Calculated properties

r²SCAN+rVV10 gives the NaTi5O4 (0001) surface (P63mc, #186) a surface energy of 1.28 J/m².